1. vacancy-ordered double perovskite Cs2PtCl6, (001)-plane biaxial strain: -1.5%: GGA-PBEsol hole mass (harmonic mean over directions) 3.040 m_e, energy relative to the unstrained cell 1.106 meV/atom, mean in-plane stress, positive in tension -0.336 GPa
2. WPt3 [#139]: PET-OMat-S (machine-learned potential) (remark: without LO-TO splitting) highest zone-center phonon 169 cm⁻¹
3. Ni2Ge [P63/mmc], on the lattice of Pt2Ge: GGA-PBEsol mean distance to the nearest neighbour 2.570 Å, mean distance from the Ni site to its first shell of neighbours 2.794 Å
4. AuMn [#221]: r²SCAN volume 16.5 Å³ per atom
5. Mo4S6TeSe, sheet, +3% biaxial strain in its plane: HSE theoretical smallest direct gap 1.804 eV
6. CoCd3O4 [#6]: GGA-PBEsol magnetic moment 0.00 μB per atom
7. 14H-SiC: GGA-PBE theoretical band gap 1.81 eV; vs measured: SiC (4H, P63mc): band gap = 3.26 eV (below 5 K)
8. CaGa2P2 [#194], (0001)-plane biaxial strain: +1.6%: GGA-PBE volume 22.0 Å³ per atom